Simulation summary

Task: estimate the PBEsol result for Co3HfP2 (P6/mmm, No. 191).
Answer: mean atomic volume 12 Å3/atom

Q: What does r2SCAN give for Nb2TaN3 (P-6m2, No. 187) ((0001) biaxial strain, ε = -3%)?
A: The mean atomic volume is 10 Å3/atom.